Computed values

r²SCAN predicts that diffusion of zinc along a Σ7 (321)[-111] symmetrical tilt grain boundary in face-centered cubic rhodium (remark: this method missed its lab check; may depend on the cell's width) has an activation energy in the easiest direction minus the bulk value of -1.65 eV and a segregation-corrected activation energy difference, Qgb + E_seg − Q_bulk (easiest direction) of -1.78 eV.